{"formula": "trigonal In4N2PAs", "sg": "P3m1, trigonal", "case": "neutral V_{In} defect (next to 3 N), 32-atom supercell", "xc": "HSE06 hybrid DFT", "DOS within ~0.4 eV of EF [states/eV per atom]": 0.265}
{"formula": "tetragonal BeZnSi2P4", "sg": "I-4, tetragonal", "case": "Bi_{Zn} defect, 1 out of 5", "xc": "r2SCAN meta-GGA", "calculated largest gap near EF [eV]": 0.695, "calculated E_gap (HOMO-LUMO) [eV]": 0.000}